Bi3 Sb1 Si2 Zn2 (C2, #5) / DFT (PBEsol) (remark: without LO-TO splitting) / top optical phonon 311 cm-1
Sr3Sc2O5Se (P4/mmm) / DFT (r2SCAN) (remark: without LO-TO splitting) / top optical phonon 744 cm-1
Ba1 Mg2 S2 Se1 (Immm, #71), -3% uniaxial strain along [001] / DFT (PBEsol) (remark: without LO-TO splitting) / top optical phonon 323 cm-1
Hf-Fe-Au compound HfFe₄Au (F-43m, #216) / DFT (r2SCAN) (remark: without LO-TO splitting) / top optical phonon 369 cm-1